Formula & Symmetry & Theory & Result \\
\hline
TcI2Cl2 & #71 & r²SCAN + SOC & magnetic anisotropy constant K 0.29 MJ/m³; E_MCA 0.25 meV per magnetic atom \\
Mn(N2H4)(SO4) & #56 & r²SCAN + SOC & magnetic anisotropy constant K 0.0029 MJ/m³; E_MCA 0.0020 meV per magnetic atom \\
FeZn2Ga & #139 & r²SCAN + SOC & magnetic anisotropy constant K 0.23 MJ/m³; E_MCA 0.075 meV per magnetic atom \\
FePt9Zn2 & #123 & r²SCAN + SOC & magnetic anisotropy constant K 0.87 MJ/m³; E_MCA 0.96 meV per magnetic atom \\
ZrCo & Cmcm & r²SCAN + SOC & magnetic anisotropy constant K 0.042 MJ/m³; E_MCA 0.0086 meV per magnetic atom \\
iron disilicide (FeSi2) & #225 & r²SCAN + SOC & magnetic anisotropy constant K 0.047 MJ/m³ \\
YMn2Ga5 & #139 & r²SCAN + SOC & magnetic anisotropy constant K -0.26 MJ/m³; E_MCA -0.11 meV per magnetic atom \\
VCrRhPt & #119 & r²SCAN + SOC & magnetic anisotropy constant K -1.44 MJ/m³; E_MCA -0.25 meV per magnetic atom \\
MnCo2Zn & #123 & r²SCAN + SOC & magnetic anisotropy constant K -0.52 MJ/m³; E_MCA -0.050 meV per magnetic atom \\
CoAuTe4 & #10 & r²SCAN + SOC & magnetic anisotropy constant K 0.018 MJ/m³; E_MCA 0.017 meV per magnetic atom \\
FeRh2Pd & R-3m & r²SCAN + SOC & magnetic anisotropy constant K 0.89 MJ/m³ \\
Fe2Rh4GaAl & P4/mmm & r²SCAN + SOC & magnetic anisotropy constant K -0.26 MJ/m³; E_MCA -0.086 meV per magnetic atom \\
Y2CoNiZn & #44 & r²SCAN + SOC & magnetic anisotropy constant K 0.13 MJ/m³; E_MCA 0.077 meV per magnetic atom \\
Pd4PtAu & #123 & r²SCAN + SOC & magnetic anisotropy constant K 4.34 MJ/m³; E_MCA 0.84 meV per magnetic atom; theoretical maximum energy product 9 kJ/m³ \\
Ti4InSb & C2/m & r²SCAN + SOC & magnetic anisotropy constant K 0.041 MJ/m³; E_MCA 0.0071 meV per magnetic atom \\
C6H6MnN4S2 & #14 & r²SCAN + SOC & magnetic anisotropy constant K 0.0018 MJ/m³; E_MCA 0.0028 meV per magnetic atom \\